Computed values

When rock-salt lithium bromide (type: zinc blende) is calculated with the RPA on a second structure type (on r2SCAN's orbitals), the relative energy of the zinc-blende form by the RPA is 3 meV per atom and the absolute RPA energy difference from the zinc-blende form is 3 meV per atom.